Simulation summary

Task: estimate the r2SCAN meta-GGA result for Al diffusion along the Σ5 (310)[001] symmetric tilt grain boundary in fcc Cu (remark: this method missed its lab check).
Answer: segregation energy from the energetically most favorable site in bulk copper (negative if exothermic) -0.19 eV